PBEsol run on SnHgSrBa (F-43m), neutral vacancy on the Hg sublattice, 32-atom cell, from the pure elements finished: energy of formation = 0.81 eV
HISS run on NbTi4CN4 (I4/mmm), (1 1 0) surface plane, 8.5 Å film finished: WF = 2.80 eV
HSE06 run on Zr2PtPdGa2 (P-6m2), (11-20) surface, 4.5 Å film (remark: doubtful: it includes the strain energy of another functional's geometry) finished: surface energy per unit area = 1.74 J m-2
r2SCAN+SOC run on In3PdRu2Sc3 (P-62m), (10-10) surface plane, 6.6 Å film (remark: doubtful: it includes the strain energy of another functional's geometry) finished: surface energy per unit area = 1.50 J m-2
PBEsol run on Tl2ZnF4 (I4/mmm), (001) surface, 20.7 Å film finished: surface energy per unit area = 0.09 J m-2
PBEsol run on CoUSrBaO6 (F-43m) (remark: doubtful) finished: cell volume per atom = 13.8 Å³ per atom
HSE06 run on MnPt2Ni9, (0001) film, about 12 Å thick ({111} on the underlying cubic axes), with Co for the outermost Ni finished: WF = 4.85 eV
r²SCAN run on Al2Cu2Ca (I4/mmm) finished: a-axis length = 4.074 Å, lattice parameter c = 10.66 Å